First-principles data

With PBEsol, we obtain for the Ge_{C} defect in Zr4CN3 (P4/mmm) (1-in-4 replacement) a substitution energy of 3.82 eV.